[HSE06 hybrid DFT] bixbyite indium sesquioxide, Mo_In, indium site of C2 point symmetry, defect with charge +3 e: on-site force constant of Mo (softest direction) = 34.9 eV/Å², on-site force constant of Mo (intermediate direction) = 40.2 eV/Å², on-site force constant of Mo (stiffest direction) = 47.9 eV/Å²
[GGA-PBEsol] cubic boron arsenide, Mo_B, charge state +1, 2 unpaired electrons (remark: from a small supercell, whose images affect the defect strongly): on-site force constant of Mo (in any direction) = 19.8 eV/Å²
[r2SCAN meta-GGA] α-gallia (R-3c, #167), Mo_Ga, charge state +3: on-site force constant of Mo (softest direction) = 33.4 eV/Å², on-site force constant of Mo (intermediate direction) = 41.9 eV/Å², on-site force constant of Mo (stiffest direction) = 41.9 eV/Å²
[GGA-PBEsol] indium(III) phosphide (InP), Mo_In, charge state +1, 2 unpaired electrons: on-site force constant of Mo (in any direction) = 16.0 eV/Å²
[r2SCAN meta-GGA] silicon (Si), Mo_i, neutral charge state: on-site force constant of Mo (in any direction) = 15.9 eV/Å²